Computed values

At the r2SCAN level, Co4 Ga1 Ti3 [R-3m] shows an ε″ (interband, 3 eV) of 28 and an ε″ (interband, 5 eV) of 9.8. At the r2SCAN level, Al2 Au1 Cu6 [P-1] shows a spectral width of the indefinite-permittivity range of 0.00 eV and a mean interband ε″ (800–2500 nm) of 26. According to r2SCAN, Y2Pt3AlSi4 [P-4m2] has a reflectance (λ = 450 nm) of 45 %, a reflectance (λ = 550 nm) of 44 %, a reflectance (λ = 633 nm) of 46 % and a reflectance (λ = 650 nm) of 46 %. According to r²SCAN+rVV10, Hf1 S4 Sr2 [P2_1/m] has a ΔE_hull of 142 meV atom⁻¹, an E_coh of 5.35 eV atom⁻¹, a density ρ of 4.24 g/cc and a ΔH_f (incl. SOC) of -2.085 eV atom⁻¹. At the r2SCAN level, CeIr2P2 [P4/nmm] (remark: metallic, and in good metals electrons carry most of the heat) shows a ratio of bulk modulus to shear modulus of 2.02, a compressional wave velocity of 5.16 km/s, a transverse speed of sound of 2.82 km/s, a mean sound velocity v_m of 3.14 km/s, a Debye temp. of 367 K and an amorphous limit of the lattice thermal conductivity of 0.93 W/m-K. According to r2SCAN, Al3 Au4 Ga1 La2 [P-4m2] has a ratio of absorption cross-section to particle volume for a small sphere suspended in water at wavelengths of 400 to 700 nm of 23 μm²/μm³ and a ratio of absorption cross-section to particle volume for a small sphere suspended in water at wavelengths of 700 to 1350 nm of 5.8 μm²/μm³. According to r2SCAN, orthorhombic perovskite calcium zirconate has an n-type DOS effective mass of 0.95 m0, a conduction band effective density of states N_c at 300 K of 2.3e+19 cm^-3, an energy separation to the next conduction band of 0.08 eV, a hole effective mass of 2.7 m0, a hole density-of-states effective mass of 3.9 m0 and an effective DOS N_v (T = 300 K) of 2e+20 cm^-3. According to r2SCAN, La1 Pd1 Zn2 [Cmcm] has a bulk elastic modulus of 77 GPa. According to r²SCAN+rVV10, Br6 Ge1 Sn1 Sr1 [P4_2nm] has a V_zz(Sr) of 1.64 ×10²¹ V/m², an EFG asymmetry parameter η at the Sr site of 0.37, a magnitude of e²qQ/h at the Sr site of 12.1 MHz, a highest ν_NQR(Sr) of 1.99 MHz, a V_zz(Sn) of -2.06 ×10²¹ V/m² and an EFG asymmetry parameter η at the Sn site of 0.11. According to r2SCAN, Br2 F6 Np1 Tl3 [P-3m1] has a formation energy per atom of -2.46 eV atom⁻¹. At the r2SCAN level, F7 Tl1 Y2 [Cmmm] shows a ΔE_hull of 37 meV atom⁻¹, an E_coh of 5.59 eV atom⁻¹, a density ρ of 4.97 g/cc and a ΔH_f (incl. SOC) of -3.923 eV atom⁻¹. According to r²SCAN+rVV10, HgCdTeS [R3m] has a real part of the dielectric function at 633 nm of 10 and an imaginary part of the relative permittivity at 633 nm of 2.9. At the r²SCAN+rVV10 level, Ge1 La2 N1 Sr1 [P4/mmm] shows a ratio of absorption cross-section to particle volume for a small sphere suspended in water at wavelengths of 400 to 700 nm of 14 μm²/μm³ and a ratio of absorption cross-section to particle volume for a small sphere suspended in water at wavelengths of 700 to 1350 nm of 9.0 μm²/μm³. At the r²SCAN+SOC level, Cs3 Sn1 Te3 [C2/c] shows a valence-band spin splitting of 0.00 meV, a valence-band spin-splitting coefficient α of 0.00 eV Å, a spin-splitting energy ΔE (CB) of 0.00 meV and a conduction-band spin-splitting coefficient α of 0.00 eV Å. According to r2SCAN, La6Mg5Sb [Cmmm] has a spectral width of the indefinite-permittivity range of 0.00 eV and a mean interband ε″ (800–2500 nm) of 36. At the r2SCAN level, Ga2 Hf1 Pd1 [Pnma] shows a Hf 5d PDOS at E_F (states/eV/Hf atom) of 0.37, a Pd 4d PDOS at E_F (states/eV/Pd atom) of 0.056, a Ga 4s PDOS at E_F (states/eV/Ga atom) of 0.011 and a Ga 4p PDOS at E_F (states/eV/Ga atom) of 0.059. At the r2SCAN level, Fe1 Ir1 Rh4 [Pmmm] shows a net magnetic moment μ of 0.00 μ_B/atom. According to r2SCAN, Co1 Ga1 Ir1 Zr1 [F-43m] has a logarithmic derivative of the magnetic moment with respect to volume of 1.08 and a bulk modulus under hydrostatic loading of 187 GPa. According to r2SCAN, ZrAuZn4 [P6/mmm] has a worst-axis ρ_0λ of 14.7 ×10⁻¹⁶ Ω m². According to r²SCAN+U, Cs2 Cu1 O4 Pd1 [Amm2] has a density of states at the Fermi level of 0.67 per eV per atom. At the HSE06 level, Na2LaAcSe4 [P2/m] shows a calculated min. direct gap of 2.94 eV, a calculated electronic band gap E_g with SOC included of 2.81 eV and a calculated smallest direct gap including spin–orbit coupling (SOC) of 2.84 eV. At the r²SCAN+rVV10 shifted to the HSE06 gap level, At4 Cu1 In1 [I-4] shows a refractive index at 589 nm (E ⊥ c) of 2.84 and a refractive index along the c axis at 589 nm of 2.88. At the r2SCAN level, Au4Zn3 [R-3] shows a formation energy per atom of -0.19 eV atom⁻¹. At the r2SCAN level, Hf2TiNi2Pd2As4 [Pm] shows an elastic modulus c44 of 70.7 GPa, an elastic modulus c55 of 62.5 GPa, an elastic modulus c66 of 74.2 GPa, an elastic modulus c15 of -2.4 GPa, an elastic modulus c25 of 2.4 GPa and an elastic modulus c35 of -9.1 GPa.